First-principles data

| Formula | System | Theory | Remark | Thermodynamic transition level (+1/-1) with respect to the valence band maximum of orthorhombic HfO2 [eV] |
|---|---|---|---|---|
| H_i near the o-HfO2(100)/a-SiO2 interface | distance to interface 1 = 6.4 Å, in a-SiO2, CN(O) = 1 at q = +1, CN(Si) = 1 at q = -1 | HISS | one site in one model; its depth differs with its charge; the same calculation in HSE06 missed its lab check | 4.97 |